DFT results

In₄SSeTe₄ (space group Pm) by rev-vdW-DF2 => density of states within about 0.2 eV of the Fermi level 0.192 states/eV per atom
B19 TiPt (space group Pmma) by DFT-HSE06 => density of states within about 0.2 eV of the Fermi level 0.663 states/eV per atom, mean Fermi velocity 4.411 10⁵ m/s
Ag2Ga2SSe3 (space group R3m) by rVV10 => density of states within about 0.2 eV of the Fermi level 0.707 states/eV per atom
BaP (space group P6̄m2), at the lattice parameters of CaP by DFT-r2SCAN => density of states within about 0.2 eV of the Fermi level 0.368 states/eV per atom, mean Fermi velocity 2.348 10⁵ m/s